Calculated properties

Calculations on beta-hafnium chloronitride with derived from a calculation of effective masses (r²SCAN on HSE06+D3's structure, without spin-orbit coupling) yield a mean electron mass within the layers in r2SCAN of 0.59 mₑ.
With derived from a calculation of effective masses (r²SCAN on HSE06+D3's structure, without spin-orbit coupling), we obtain for As1 In3 Se3 (R3m) a mean electron mass within the layers in r2SCAN of 0.10 mₑ.
Calculations on Br1 Ga1 Se1 (R3m) with derived from a calculation of effective masses (r²SCAN on HSE06+D3's structure, without spin-orbit coupling) yield a mean electron mass within the layers in r2SCAN of 0.16 mₑ.
Calculations on Cd5 Cl10 S4 Zr2 (P-3m1) with derived from a calculation of effective masses (r²SCAN on HSE06+D3's structure, without spin-orbit coupling) yield a mean electron mass within the layers in r2SCAN of 0.65 mₑ.
Calculations on molybdenum sulfoselenide (P-6m2) with derived from a calculation of effective masses (r²SCAN on HSE06+D3's structure, without spin-orbit coupling) yield a mean electron mass within the layers in r2SCAN of 0.43 mₑ.
With derived from a calculation of effective masses (r²SCAN on HSE06+D3's structure, without spin-orbit coupling), we obtain for 3R-zirconium(II) chloride (R3m) a mean electron mass within the layers in r2SCAN of 0.75 mₑ.
With derived from a calculation of effective masses (r²SCAN on HSE06+D3's structure, without spin-orbit coupling), we obtain for Cl10 Se4 Zn5 Zr2 (P2) a mean electron mass within the layers in r2SCAN of 2.69 mₑ.
With derived from a calculation of effective masses (r²SCAN on HSE06+D3's structure, without spin-orbit coupling), we obtain for I-copper tungsten sulfide a mean electron mass within the layers in r2SCAN of 0.84 mₑ.